1. Rh(CH3NC(CH2)NCH3)(CO)2 adsorbed on Si-terminated MnP-type RhSi(011) (axes b < a < c): rev-vdW-DF2 Rh–N bond distance in the adsorbate 2.19 Å, r_max(C–N), adsorbate-internal bonds 1.47 Å, r_max(Rh–C), adsorbate-internal bonds 2.02 Å, r_max(C–O), adsorbate-internal bonds 1.18 Å